Calculated properties

Crystal  Space group  Method  Calculated band gap [eV]
AgCuF6  R-3  PBEsol+DMFT  0.0